Computed values

When BaSeO3 in P21/m, #11 (at 300 K) is calculated with r²SCAN, the a-axis lattice thermal conductivity is 2.4 W/(m·K), the LTC along the b-axis is 1.9 W/(m·K) and the phonon thermal conductivity parallel to c is 1.8 W/(m·K).

When p-type carriers in RhCuS2 in R-3m, #166 is calculated with r2SCAN+SOC (remark: The undoped crystal's own electrons and holes change the coefficient by 10 μV/K or more up to 10¹⁸ per cm³ at 600 K and up to 10¹⁹ at 900 K, and the second set's often at heavier doping and lower temperature too. Those values, of which some even have their sign reversed, hang on the gap, and on giving electrons and holes the same relaxation time. r2SCAN usually makes a gap too narrow. HSE06 gives these bands a gap of 1.65 eV), the thermoelectric power at 900 K and a carrier density of 1e+18 cm⁻³ is -189 μV K⁻¹, the thermoelectric power at 900 K and a carrier density of 1e+19 cm⁻³ is 472 μV K⁻¹, the thermoelectric power at 900 K and a carrier density of 1e+20 cm⁻³ is 412 μV K⁻¹ and the thermoelectric power at 900 K and a carrier density of 1e+21 cm⁻³ is 217 μV K⁻¹.

When electrons in α-TiNI in Pmmn is calculated with r2SCAN+SOC (remark: The undoped crystal's own electrons and holes change the coefficient by 10 μV/K or more up to 10¹⁹ per cm³ at 300 K, up to 10²⁰ at 600 K and up to 10²⁰ at 900 K, and the second set's often at heavier doping and lower temperature too. Those values, of which some even have their sign reversed, hang on the gap, and on giving electrons and holes the same relaxation time. r2SCAN usually makes a gap too narrow. HSE06 gives these bands a gap of 0.47 eV), the thermoelectric power at 300 K and a carrier density of 1e+18 cm⁻³ is -46 μV K⁻¹, the thermoelectric power at 300 K and a carrier density of 1e+19 cm⁻³ is -124 μV K⁻¹ and the thermoelectric power at 300 K and a carrier density of 1e+20 cm⁻³ is -59 μV K⁻¹.

We ran r²SCAN on scheelite-type ZrGeO4 and found that its phonon-induced slope of Eg(T) at 300 K without thermal expansion is -0.64 meV/K, its constant-volume zero-point band-gap renormalisation is -539 meV and its electron-phonon renormalization of the band gap at 300 K (fixed lattice) is -634 meV.

When electron transport in BiGeTe3 in C2/m, #12 is calculated with HSE06+SOC, the thermoelectric power at 300 K and a carrier density of 1e+18 cm⁻³ is -8 μV K⁻¹, the thermoelectric power at 300 K and a carrier density of 1e+19 cm⁻³ is -44 μV K⁻¹, the thermoelectric power at 300 K and a carrier density of 1e+20 cm⁻³ is -114 μV K⁻¹ and the thermoelectric power at 300 K and a carrier density of 1e+21 cm⁻³ is -17 μV K⁻¹.

When YGe2 in Cmmm, #65 (at 300 K) is calculated with r²SCAN, the median heat-carrier speed in the most thermally conductive direction is 1.7 km s⁻¹ and the median lifetime of the phonons responsible for heat conduction along the easiest heat-flow direction is 2.5 ps.

We ran r2SCAN+SOC on p-type carriers in Ta2ZnN4 in Fd-3m, #227 (remark: The undoped crystal's own electrons and holes change the coefficient by 10 μV/K or more up to 10¹⁸ per cm³ at 600 K and up to 10¹⁹ at 900 K, and the second set's often at heavier doping and lower temperature too. Those values, of which some even have their sign reversed, hang on the gap, and on giving electrons and holes the same relaxation time. r2SCAN usually makes a gap too narrow. HSE06 gives these bands a gap of 1.10 eV) and found that its thermoelectric power at 300 K and a carrier density of 1e+18 cm⁻³ is 464 μV K⁻¹, its thermoelectric power at 300 K and a carrier density of 1e+19 cm⁻³ is 274 μV K⁻¹, its thermoelectric power at 300 K and a carrier density of 1e+20 cm⁻³ is 132 μV K⁻¹ and its thermoelectric power at 300 K and a carrier density of 1e+21 cm⁻³ is 74 μV K⁻¹.

We ran r2SCAN+rVV10 on Sn3Se4 in C2/m and found that its E_form is -0.4 eV atom⁻¹.